Simulation summary

Q: What does DFT-r2SCAN give for IrRh (C2/m, no. 12)?
A: The plasma frequency is 8.33 eV, the rms Fermi velocity is 6.21 ×10⁵ m/s, the resistivity times mean free path is 4.67 ×10⁻¹⁶ Ω m², the lowest plasma frequency is 6.90 eV, the highest plasma frequency is 9.04 eV and the resistivity times mean free path along best axis is 3.91 ×10⁻¹⁶ Ω m².